DFT results

Task: estimate the LDA result for Cd2SeTe (P-4m2).
Answer: lattice constant a 4.409 Å, lattice constant c 6.202 Å, density 5.941 g/cm³, mean distance to the nearest neighbour 2.666 Å and shortest distance from Cd to another atom 2.634 Å